Q: What does DFT-r2SCAN give for LaZrS3 (space group Pnma)?
A: The mean Bader atomic volume of lanthanum is 20.6 Å³, the mean Bader atomic volume of zirconium is 13.1 Å³ and the mean Bader atomic volume of sulfur is 25.0 Å³.

Q: What does DFT-r2SCAN give for HfNiPdPt (space group Pmmm)?
A: The mean Bader atomic volume of hafnium is 11.9 Å³, the mean Bader atomic volume of nickel is 12.4 Å³, the mean Bader atomic volume of palladium is 16.2 Å³ and the mean Bader atomic volume of platinum is 19.2 Å³.

Task: estimate the r²SCAN+rVV10 result for CsLiHfSe₃ (space group Cmcm).
Answer: mean Bader atomic volume of cesium 35.8 Å³, mean Bader atomic volume of lithium 3.3 Å³, mean Bader atomic volume of hafnium 13.6 Å³ and mean Bader atomic volume of selenium 35.7 Å³

Q: What does r²SCAN+U give for sidorenkite (Na₃Mn(CO₃)(PO₄))?
A: The mean Bader atomic volume of sodium is 8.5 Å³, the mean Bader atomic volume of manganese is 10.5 Å³, the mean Bader atomic volume of carbon is 3.6 Å³, the mean Bader atomic volume of phosphorus is 2.8 Å³ and the mean Bader atomic volume of oxygen is 16.0 Å³.

Q: What does DFT-r2SCAN give for CaLaPd₈B₂ (space group P6/mmm)?
A: The mean Bader atomic volume of calcium is 12.8 Å³, the mean Bader atomic volume of lanthanum is 22.0 Å³, the mean Bader atomic volume of palladium is 18.1 Å³ and the mean Bader atomic volume of boron is 7.2 Å³.

Q: What does DFT-r2SCAN give for CdZnSeS (space group R3m)?
A: The mean Bader atomic volume of cadmium is 20.7 Å³, the mean Bader atomic volume of zinc is 14.7 Å³, the mean Bader atomic volume of selenium is 31.0 Å³ and the mean Bader atomic volume of sulfur is 29.5 Å³.

Q: What does DFT-r2SCAN give for PdAgAu₆ (space group Amm2)?
A: The mean Bader atomic volume of palladium is 15.5 Å³, the mean Bader atomic volume of silver is 14.9 Å³ and the mean Bader atomic volume of gold is 17.8 Å³.

Task: estimate the r²SCAN+rVV10 result for Tl₃Y₂BiS₆ (space group C2/m).
Answer: mean Bader atomic volume of thallium 29.5 Å³, mean Bader atomic volume of yttrium 14.6 Å³, mean Bader atomic volume of bismuth 21.7 Å³ and mean Bader atomic volume of sulfur 29.0 Å³

Q: What does r²SCAN+U give for SrCoSeO₆ (space group C2)?
A: The mean Bader atomic volume of strontium is 17.4 Å³, the mean Bader atomic volume of cobalt is 6.7 Å³, the mean Bader atomic volume of selenium is 6.3 Å³ and the mean Bader atomic volume of oxygen is 13.4 Å³.

Q: What does DFT-r2SCAN give for Er2S3 (space group Pnma)?
A: The mean Bader atomic volume of erbium is 14.5 Å³ and the mean Bader atomic volume of sulfur is 25.1 Å³.

Task: estimate the DFT-r2SCAN result for BaCaLa₂Ni (space group P4/mmm).
Answer: mean Bader atomic volume of barium 41.6 Å³, mean Bader atomic volume of calcium 20.1 Å³, mean Bader atomic volume of lanthanum 44.4 Å³ and mean Bader atomic volume of nickel 37.2 Å³

Task: estimate the DFT-r2SCAN result for BaZnIn₂Al (space group I4̄m2).
Answer: mean Bader atomic volume of barium 28.3 Å³, mean Bader atomic volume of zinc 21.5 Å³, mean Bader atomic volume of indium 30.8 Å³ and mean Bader atomic volume of aluminum 19.6 Å³

Task: estimate the DFT-r2SCAN result for Hf₂CoIr (space group P4/mmm).
Answer: mean Bader atomic volume of hafnium 13.2 Å³, mean Bader atomic volume of cobalt 17.4 Å³ and mean Bader atomic volume of iridium 22.9 Å³

Task: estimate the DFT-r2SCAN result for YCu4Si3 (space group P4/mmm).
Answer: mean Bader atomic volume of yttrium 14.8 Å³, mean Bader atomic volume of copper 13.8 Å³ and mean Bader atomic volume of silicon 16.4 Å³

Q: What does DFT-r2SCAN give for Sc₃Ir₇B₂ (space group Cmmm)?
A: The mean Bader atomic volume of scandium is 9.7 Å³, the mean Bader atomic volume of iridium is 19.0 Å³ and the mean Bader atomic volume of boron is 5.4 Å³.

Task: estimate the DFT-r2SCAN result for Fr₂K₄Zn₂O₅ (space group C2/m).
Answer: mean Bader atomic volume of francium 39.0 Å³, mean Bader atomic volume of potassium 19.7 Å³, mean Bader atomic volume of zinc 14.4 Å³ and mean Bader atomic volume of oxygen 18.6 Å³

Task: estimate the DFT-r2SCAN result for SrCuScSe₃ (space group Cmcm).
Answer: mean Bader atomic volume of strontium 19.1 Å³, mean Bader atomic volume of copper 13.7 Å³, mean Bader atomic volume of scandium 10.8 Å³ and mean Bader atomic volume of selenium 30.9 Å³

Q: What does DFT-r2SCAN give for In₃Sb₅O₁₂ (space group I4̄3m)?
A: The mean Bader atomic volume of indium is 11.9 Å³, the mean Bader atomic volume of antimony is 20.8 Å³ and the mean Bader atomic volume of oxygen is 13.1 Å³.

Task: estimate the DFT-r2SCAN result for Li2PaTaO6 (space group P21/c).
Answer: mean Bader atomic volume of lithium 3.4 Å³, mean Bader atomic volume of protactinium 15.6 Å³, mean Bader atomic volume of tantalum 9.0 Å³ and mean Bader atomic volume of oxygen 14.6 Å³

Task: estimate the DFT-r2SCAN result for WNiPt₆ (space group I4/mmm).
Answer: mean Bader atomic volume of tungsten 12.2 Å³, mean Bader atomic volume of nickel 10.0 Å³ and mean Bader atomic volume of platinum 16.0 Å³

Q: What does DFT-r2SCAN give for Mn₂Fe₄GeSi (space group P4̄m2)?
A: The mean Bader atomic volume of manganese is 10.8 Å³, the mean Bader atomic volume of iron is 11.4 Å³, the mean Bader atomic volume of germanium is 15.0 Å³ and the mean Bader atomic volume of silicon is 13.8 Å³.

Task: estimate the DFT-r2SCAN result for Nb₃SiN (space group Cmcm).
Answer: mean Bader atomic volume of niobium 14.2 Å³, mean Bader atomic volume of silicon 17.7 Å³ and mean Bader atomic volume of nitrogen 10.2 Å³

Q: What does DFT-r2SCAN give for Nb₄Co₅Bi₅ (space group I4̄)?
A: The mean Bader atomic volume of niobium is 15.8 Å³, the mean Bader atomic volume of cobalt is 15.2 Å³ and the mean Bader atomic volume of bismuth is 26.4 Å³.

Q: What does DFT-r2SCAN give for ZrCuSi (space group Pnma)?
A: The mean Bader atomic volume of zirconium is 14.2 Å³, the mean Bader atomic volume of copper is 14.0 Å³ and the mean Bader atomic volume of silicon is 18.1 Å³.

Task: estimate the DFT-r2SCAN result for La₃Au₂In₉ (space group Immm).
Answer: mean Bader atomic volume of lanthanum 25.0 Å³, mean Bader atomic volume of gold 26.4 Å³ and mean Bader atomic volume of indium 25.6 Å³

Q: What does DFT-r2SCAN give for La₂MgAl (space group Imm2)?
A: The mean Bader atomic volume of lanthanum is 29.8 Å³, the mean Bader atomic volume of magnesium is 18.7 Å³ and the mean Bader atomic volume of aluminum is 36.5 Å³.

Q: What does DFT-r2SCAN give for Ba₃Ni₃Ga₈ (space group Immm)?
A: The mean Bader atomic volume of barium is 26.6 Å³, the mean Bader atomic volume of nickel is 17.4 Å³ and the mean Bader atomic volume of gallium is 20.8 Å³.

Task: estimate the r²SCAN+rVV10 result for AgNb2Te4 (space group Pm).
Answer: mean Bader atomic volume of silver 23.2 Å³, mean Bader atomic volume of niobium 15.8 Å³ and mean Bader atomic volume of tellurium 31.6 Å³

Task: estimate the r²SCAN+rVV10 result for C₇H₈ClNO₆ (space group P1̄).
Answer: mean Bader atomic volume of carbon 9.6 Å³, mean Bader atomic volume of hydrogen 4.0 Å³, mean Bader atomic volume of oxygen 16.2 Å³, mean Bader atomic volume of nitrogen 11.9 Å³ and mean Bader atomic volume of chlorine 5.3 Å³

Q: What does DFT-r2SCAN give for SnP2N4 (space group Cmm2)?
A: The mean Bader atomic volume of tin is 23.9 Å³, the mean Bader atomic volume of phosphorus is 3.4 Å³ and the mean Bader atomic volume of nitrogen is 15.8 Å³.

Task: estimate the DFT-r2SCAN result for Co₂GeAs (space group P2₁/c).
Answer: mean Bader atomic volume of cobalt 11.1 Å³, mean Bader atomic volume of germanium 14.3 Å³ and mean Bader atomic volume of arsenic 15.3 Å³

Q: What does DFT-r2SCAN give for BaS₃O₉ (space group P2₁)?
A: The mean Bader atomic volume of barium is 25.7 Å³, the mean Bader atomic volume of sulfur is 7.4 Å³ and the mean Bader atomic volume of oxygen is 17.1 Å³.